When SrPb(CN2)2 (Pmc21) is calculated with HSE06, the theoretical band gap is 3.08 eV.

We ran PBEsol on HfMoSb4 (Cm) and found that its rise of pressure for each kelvin at fixed volume and 300 K by PBEsol is 2.60 MPa/K and its absolute value of the mean linear thermal expansion at 300 K by PBEsol is 8.8 10⁻⁶/K.

When BaNb2WSe6 (P-62m) (start: r²SCAN) is calculated with derived from G0W0@r2SCAN, the theoretical mismatch between the G0W0 gap and 1.7 eV is 0.14 eV.

When LiNiZn2 (Fm-3m) is calculated with r2SCAN, the phonon-limited resistivity at 300 K along the best direction in r2SCAN is 5.31 μΩ cm, the ratio of the highest to the lowest resistivity by direction in r2SCAN is 1, the phonon-limited resistivity at 77 K by Ziman's formula in r2SCAN is 0.85 μΩ cm, the rise of the phonon-limited resistivity with temperature at 300 K in r2SCAN is 0.37 % per K, the Drude lifetime of the electrons at 300 K in r2SCAN is 15.0 fs and the plasma energy in r2SCAN is 7.84 eV.

We ran HSE06 on Ba2BiVO6 (R-3) and found that its theoretical band gap is 1.77 eV.

When Ba3H4I2 (P3m1) is calculated with HSE06, the theoretical least direct gap is 3.18 eV.

When ScGa3O3N2 (P63/mmc) (temperature: 300, grain: 20) is calculated with Boltzmann equation in PET-MAD, on a structure that the potential relaxed and DFT didn't, the mean lattice thermal conductivity at 300 K by the Boltzmann equation in a learned potential is 24.27 W/(m K), the lattice thermal conductivity in its best direction at 300 K by the Boltzmann equation in a learned potential is 28.33 W/(m K), the lattice thermal conductivity in its worst direction at 300 K by the Boltzmann equation in a learned potential is 16.15 W/(m K), the ratio of the best direction's lattice thermal conductivity to the worst's at 300 K by the Boltzmann equation in a learned potential is 1.75, the mean lattice thermal conductivity with one isotope of each element at 300 K by the Boltzmann equation in a learned potential is 24.91 W/(m K) and the mean width of the phonons, as a share of their frequency, at 300 K by the Boltzmann equation in a learned potential is 1.5 %.

We ran r2SCAN on CeRuPN (P4/nmm) and found that its resistivity at 300 K is 36.1 μΩ cm.

When Na4CuAu (I422) is calculated with r2SCAN, the density is 4.04 g/cm³, the energy above competing phases is 85 meV/atom and the states at Fermi level is 0.31 per eV per atom.

When PtPI (F-43m) is calculated with r2SCAN+rVV10, the density-of-states mass of the electrons is 0.599 mₑ, the electron mass in the lightest direction is 0.30 mₑ, the electron mass in the heaviest direction is 0.297 mₑ, the electrons' distance to the next band at their edge is 1.11 eV, the density-of-states mass of the holes is 3.964 mₑ and the hole mass in the lightest direction is 0.942 mₑ.

We ran r2SCAN on CeNiGa (P-62m) and found that its volume is 17.9 Å³ per atom.

We ran HSE06 on Rb2HfAs2 (Ibam) and found that its theoretical band gap is 1.23 eV.